Simulation summary

CsLiTeBr4Cl2 in C2 by hybrid DFT (HSE06) -> ΔH_mix relative to CsLiTeCl6 (P312) and CsLiTeBr6 (P312) -0.622 meV atom⁻¹
CsLiTeBr2Cl4 in C2 by BLYP+D3(BJ) -> ΔH_mix relative to CsLiTeCl6 (P312) and CsLiTeBr6 (P312) -6.695 meV atom⁻¹